DFT results

Q: What does r2SCAN+rVV10 with HSE06 band edges give for the ScAl3 (100)/InSe (0001) (P63/mmc) interface (remark: this method failed a lab check: a barrier's change between two metals on one substrate)?
A: The Schottky barrier to the conduction band is 0.32 eV and the Schottky barrier to the valence band is 0.80 eV.